α-cristobalite SiO2(101) with 4.9 F per nm², ligand transfer F* + GaCl3 → Cl* + GaFCl2, which hands Cl to a top Si atom (originally bonded to 3 O and 1 F), 1.63 nm² cell
functional: RPBE//r2SCAN+rVV10
remark: not checked against measurements
adsorption energy before reaction (negative if bound): 0.18 eV
reaction energy (from the separated reactants to the separated products): 0.85 eV
reaction energy (from the separated reactants to the adsorbed products, before desorption): 1.00 eV
desorption energy of the gaseous product: -0.15 eV

Si(100)-(2×1) with H-Si-Si-H surface dimers, reaction Si-H* + Cu(hfac)2 → Si-Cu(hfac)* + Hhfac (ligand exchange on a hydrogen-ended surface), 1.18 nm² supercell
functional: RPBE//r2SCAN+rVV10
remark: not checked against measurements
adsorption energy before reaction (negative if bound): 0.61 eV
reaction energy (from the separated reactants to the separated products): 0.58 eV
reaction energy (from the separated reactants to the separated products, at the best site found): 0.51 eV
reaction energy (from the separated reactants to the adsorbed products, before desorption): 0.94 eV
desorption energy of the gaseous product: -0.36 eV

(0001)-oriented beta-Si3N4 with surface concentrations of 6.0 NH2/nm2 and 6.0 NH/nm2, reaction N-Al(NH2)(OiPr)* + NH3 → N-Al(NH2)2* + iPrOH (co-reactant's ligand exchange; following N-H* + AlMe2(OiPr) → N-AlMe(OiPr)* + CH4 and then N-AlMe(OiPr)* + NH3 → N-Al(NH2)(OiPr)* + CH4; the grafted Al is bonded to one N and two NH2 of the surface), cell area 1.50 nm²
functional: HSE06-D3(BJ)//r2SCAN+rVV10
remark: not checked against measurements; includes a rearrangement of the surface; other bonds change too
adsorption energy before reaction (negative if bound): -0.53 eV